First-principles data

CrLa2N3 (space group C2/c) | DFT (r2SCAN) | mean Bader basin volume V_Bader of La: 19.4 Å³ | mean Bader basin volume V_Bader of Cr: 9.4 Å³ | mean Bader basin volume V_Bader of N: 14.5 Å³